Computed values

[PET-OMAD-S (machine-learned potential)] BaTl2Te4 (P4/nbm): average volume per atom = 36.6 Å³ per atom
[r²SCAN] Na2SrSe2 (P-3m1): average volume per atom = 27.7 Å³ per atom
[LDA] ordered Zr0.25Ti0.75Te2 (R-3m), under uniaxial strain of -1.5% in the [1-100] direction: average volume per atom = 26.4 Å³ per atom
[MS-B86bl] Ti2Ru3Al (P4/mmm): average volume per atom = 14.1 Å³ per atom
[r²SCAN] Sr2SnSi2 (P2/m): average volume per atom = 27.1 Å³ per atom
[HISS] LaPd4Zn (Cmmm): average volume per atom = 18.2 Å³ per atom
[HSE06] AgCuIn2Te4 (I-42m): average volume per atom = 32.2 Å³ per atom
[HSE06] Ga3P2As (I-4m2), (001) in-plane biaxial strain of -2%: average volume per atom = 20.6 Å³ per atom
[PBEsol] KIF2 (P63/mmc), (10-10) in-plane biaxial strain of -1.5%: average volume per atom = 25.2 Å³ per atom
[SevenNet-l3i5+D3(BJ) (machine-learned potential)] F (Fmmm), at 1 GPa (remark: doubtful: it relaxed to a cell whose proportions differ from the given one's by over 8%): average volume per atom = 12.6 Å³ per atom
[WC] RbSrSb (P4/nmm): average volume per atom = 44.4 Å³ per atom
[N12] Sn2Bi2Te5 (Cm): average volume per atom = 34.8 Å³ per atom